According to r²SCAN, Cs3RbAu2Bi2 (space group Pm) has an average distance from the Bi site to its 2 nearest neighbors of 2.744 Å.